DFT results

[CAM-B3LYP] orthorhombic CaTiO3, point defect Co_Ca, 1 in 8: calculated gap between filled and empty levels = 6.569 eV, net spin moment of the cell = 3 μB, largest spin moment on one atom = 2.490 μB
[DFT (LDA)] SrSnF6(001) [Fm-3m, #225], 4.4 Å film: calculated smallest direct gap = 5.461 eV
[r2SCAN+SOC] Zr4Al [I4/m], (110) surface, 9.9 Å film: work function = 3.3 eV
[r2SCAN+SOC] BaSrSi(110) [F-43m, #216], 10.9 Å film: calculated band gap = 0.3 eV
[DFT-PBEsol] La4AlSbS2 [P2/m, #10]: volume = 28 Å³/atom
[DFT-PBEsol] PtAgCu8Al2 [P1, #1], point defect In_Ag, 1 in 4: density of states within about 0.4 eV of the Fermi level = 0.297 states/eV per atom
[DFT (LDA)] Ni5Ga6 [C2/m, #12], neutral point defect v_Ni (site 2 of 3), 33-atom cell, Ni-rich (remark: doubtful: it includes the strain energy of another functional's geometry): formation energy = 0.8 eV
[r2SCAN+rVV10] CdAt2 [R-3m, #166]: mean electron effective mass = 0.14 m_e
[vdW-DF3-opt1] HfTi2Se6 [P-31m], sheet, 2 layers (remark: doubtful): work function = 5.5 eV
[DFT-HSE06] PtPdAgB(11-20) [R3m, #160], 9.2 Å film: work function = 4.5 eV
[DFT-r2SCAN] Al2BPAs2 [P3m1], Zn substituting for Al (next to 3 As and 1 P), 1 in 8: lattice constant a = 3.718 Å, lattice constant c = 9.486 Å, mean distance from the doped site to its 4 nearest neighbours = 2.367 Å, change in volume per atom = -1.120 %
[DFT-PBEsol] MgFeRhPt [F-43m, #216]: density of states within about 0.4 eV of the Fermi level = 0.873 states/eV per atom, spin polarisation near the Fermi level = -74.27 %, largest spin moment on one atom = 3.243 μB
[DFT-HSE06] LaY3In2 [Pmc21, #26] (remark: doubtful: it includes the strain energy of another functional's geometry): formation energy = -0.5 eV/atom
[rVV10] Mo2S3Te [P2/m, #10], two-dimensional crystal, 2 layers: calculated smallest direct gap = 1.285 eV
[DFT-PBEsol] TiNbMo5(010) [Fmm2, #42], 11.2 Å film: density of states within about 0.2 eV of the Fermi level = 0.921 states/eV per atom
[DFT-PBEsol] Rb2MoO2S2(001) [C2/c, #15], 8.4 Å film: surface energy = 0.1 J/m2
[DFT-r2SCAN] CrPtPdNi [F222, #22], point defect Co_Cr, 1 in 8 (remark: doubtful): density of states within about 0.4 eV of the Fermi level = 0.930 states/eV per atom, spin polarisation near the Fermi level = 4.38 %, net spin moment of the cell = 0.656 μB, largest spin moment on one atom = 3.128 μB
[DFT-r2SCAN] Ti5Al2CN2 [R-3m, #166], neutral point defect v_Ti (next to 3 C), 40-atom cell: mean outward shift of the defect site's first shell of neighbours = 0.078 Å, largest shift of a host atom = 0.079 Å
[DFT-HSE06] Ag2HgGeS4 [I-42m, #121], point defect Se_S, 1 in 16: calculated widest gap near the Fermi level = 1.140 eV, calculated gap between filled and empty levels = 1.140 eV
[HSEsol] Ta8Rh(100) [I4/mmm, #139], 9.7 Å film: density of states within about 0.2 eV of the Fermi level = 0.680 states/eV per atom
[DFT-HSE06] Zr4PdAg(110) [P4/mmm, #123], 9.3 Å film: calculated band gap = 0.0 eV
[r2SCAN+D3(BJ)] TeBr4 [P-1], neutral Li interstitial, 30-atom cell: net spin moment of the cell = 1.001 μB, largest spin moment on one atom = 0.394 μB
[DFT-r2SCAN] TlSe-type InTe, point defect Lu_In (10-fold site), 1 in 16: lattice constant a = 8.359 Å, lattice constant c = 7.321 Å, change in volume per atom = -4.113 %
[DFT-PBEsol] V2Mo2C3 [C2/m, #12]: volume = 10 Å³/atom